Simulation summary

Within LDA, NaYRuH6 [F-43m] is found to have an average high-frequency dielectric constant of 5.551, a direction-averaged n(0) of 2.356 and an optical anisotropy Δn (n_e − n_o) of 0.000.

Within PBEsol, O5Sb2 [Fdd2] (+2% biaxial strain in (001), no Poisson relaxation) (remark: doubtful) is found to have an average high-frequency dielectric constant of 4.673 and a direction-averaged n(0) of 2.162. In the lab, unstrained O5Sb2 (C2/c) shows a refractive index of 2 (at 589 nm).

Within r2SCAN, zinc-blende MgSe is found to have an average high-frequency dielectric constant of 4.240, a direction-averaged n(0) of 2.059 and an optical anisotropy Δn (n_e − n_o) of 0.000. Experiment gives MgSe (rock salt, Fm-3m) a refractive index of 2.44 (at 589 nm). Experiment gives MgSe (rock-salt, Fm-3m) an electronic permittivity of 5.95.

AuC4N3 [Ima2] was studied in GAM, where its average high-frequency dielectric constant equals 3.709 and its direction-averaged n(0) equals 1.926.